YSeH in P-6m2, +0.5% biaxial strain in the (0001) plane / GW (G0W0 from LDA) / calculated smallest direct gap 2.865 eV
monoclinic GeSi₂N₄ in Pm, #6 / PBE / calculated smallest direct gap 3.636 eV